First-principles data

Compound; Case; Method; Remark; lg of the substrate-to-substrate uptake rate ratio, W(110) divided by Si₃N₄, T = 150 °C; lg of the substrate-to-substrate uptake rate ratio, W(110) divided by Si₃N₄, T = 250 °C; lg of the substrate-to-substrate uptake rate ratio, W(110) divided by Si₃N₄, T = 350 °C
bare W(110) versus amorphous Si₃N₄ with 4.3 NH₂ and 4.3 NH per nm²; initial uptake of trichloro(cyclopentadienyl)hafnium with no inhibitor, partial pressure of the precursor: 10 Pa; transition-state theory on optB88-vdW//r²SCAN+rVV10 (no better than guessing on published processes); "r2SCAN+rVV10 missed its lab check on sticking probabilities; first steps on ideal surfaces, not a film's selectivity; one patch of a glass that a learned potential made; the slab has a lower form; this approach missed its lab check on selectivity; uptake on W(110) may be too high"; 0.4; 1.5; 2.4